DFT results

Calculations on CePt2Si2 (P4/nmm) with r2SCAN yield an average Bader charge of Ce of 1.63 e, an average Bader charge of Pt of -1.64 e and an average Bader charge of Si of 0.83 e.

Calculations on Zr2NbS6 (C2/m) with r2SCAN+rVV10 yield an average Bader charge of Zr of 2.13 e, an average Bader charge of Nb of 1.92 e and an average Bader charge of S of -1.03 e.

With r2SCAN+rVV10, we obtain for C12H10N2O5 (No. 2) an average Bader charge of C of 0.31 e, an average Bader charge of H of 0.21 e, an average Bader charge of O of -0.96 e and an average Bader charge of N of -0.53 e.

Calculations on PbIn2ThBr8 (P2/m) with r2SCAN+rVV10 yield an average Bader charge of Pb of 1.22 e, an average Bader charge of In of 0.76 e, an average Bader charge of Th of 2.44 e and an average Bader charge of Br of -0.65 e.

With r2SCAN, we obtain for Ca2PdPt3Si4 (No. 115) an average Bader charge of Ca of 1.43 e, an average Bader charge of Pd of -0.69 e, an average Bader charge of Pt of -1.85 e and an average Bader charge of Si of 0.84 e.

With r2SCAN, we obtain for YNiGa5 (No. 123) an average Bader charge of Y of 1.49 e, an average Bader charge of Ni of -0.57 e and an average Bader charge of Ga of -0.18 e.

Calculations on LaY4Cu5 (No. 123) with r2SCAN yield an average Bader charge of La of 1.13 e, an average Bader charge of Y of 1.51 e and an average Bader charge of Cu of -1.44 e.

With r2SCAN, we obtain for La2Pt (C2/m) an average Bader charge of La of 0.95 e and an average Bader charge of Pt of -1.90 e.

Calculations on Sn4Bi (No. 166) with r2SCAN+rVV10 yield an average Bader charge of Sn of 0.01 e and an average Bader charge of Bi of -0.03 e.

With r2SCAN+rVV10, we obtain for CrO3 (No. 26) an average Bader charge of Cr of 2.18 e and an average Bader charge of O of -0.73 e.

With r2SCAN+U, we obtain for Sr2CoTiO6 (P4/mmm) an average Bader charge of Sr of 1.63 e, an average Bader charge of Co of 1.78 e, an average Bader charge of Ti of 2.37 e and an average Bader charge of O of -1.24 e.

Calculations on LaMg2Ni3 (No. 191) with r2SCAN yield an average Bader charge of La of 1.13 e, an average Bader charge of Mg of 1.45 e and an average Bader charge of Ni of -1.34 e.

With r2SCAN+U, we obtain for FeZr2F11 (No. 72) an average Bader charge of Fe of 2.20 e, an average Bader charge of Zr of 2.91 e and an average Bader charge of F of -0.73 e.

With r2SCAN, we obtain for α-Cs2MoO4 an average Bader charge of Cs of 0.89 e, an average Bader charge of Mo of 2.63 e and an average Bader charge of O of -1.10 e.

With r2SCAN, we obtain for BaMg3Sn3 (No. 11) an average Bader charge of Ba of 1.27 e, an average Bader charge of Mg of 1.43 e and an average Bader charge of Sn of -1.86 e.

With r2SCAN, we obtain for Hf2TiRu3 (No. 123) an average Bader charge of Hf of 1.56 e, an average Bader charge of Ti of 1.46 e and an average Bader charge of Ru of -1.53 e.

With r2SCAN+rVV10, we obtain for BaPt2Sb2 (No. 12) an average Bader charge of Ba of 1.33 e, an average Bader charge of Pt of -0.92 e and an average Bader charge of Sb of 0.25 e.

Calculations on C11H12N2O2 (P21) with r2SCAN+rVV10 yield an average Bader charge of C of 0.33 e, an average Bader charge of H of 0.13 e, an average Bader charge of O of -1.26 e and an average Bader charge of N of -1.33 e.

With r2SCAN, we obtain for Hf3Ti2Al (No. 65) an average Bader charge of Hf of 0.12 e, an average Bader charge of Ti of 0.41 e and an average Bader charge of Al of -1.18 e.

Calculations on MnPd4Ag (No. 12) with r2SCAN yield an average Bader charge of Mn of 0.96 e, an average Bader charge of Pd of -0.24 e and an average Bader charge of Ag of 0.00 e.

With r2SCAN, we obtain for wurtzite-stannite Cu2MgSiS4 an average Bader charge of Cu of 0.53 e, an average Bader charge of Mg of 1.68 e, an average Bader charge of Si of 2.65 e and an average Bader charge of S of -1.35 e.

With r2SCAN, we obtain for HfMnRuPt (F-43m) an average Bader charge of Hf of 1.77 e, an average Bader charge of Mn of 0.79 e, an average Bader charge of Ru of -0.93 e and an average Bader charge of Pt of -1.63 e.

With r2SCAN, we obtain for BiAlO3 (R-3c) an average Bader charge of Bi of 1.98 e, an average Bader charge of Al of 2.60 e and an average Bader charge of O of -1.53 e.

With r2SCAN+rVV10, we obtain for MnAl2Te4 (I-4) an average Bader charge of Mn of 0.97 e, an average Bader charge of Al of 1.99 e and an average Bader charge of Te of -1.23 e.